Computed values

When Ag2MgTeSe4 (Imma) (under biaxial strain of +0.5% in the (010) plane) is calculated with GGA-PBEsol, the average DOS within approximately ±0.4 eV of the Fermi level is 0.342 states/eV per atom, the total energy per atom referenced to zero strain is 0.272 meV atom⁻¹ and the average in-plane stress (tensile positive) is 0.418 GPa.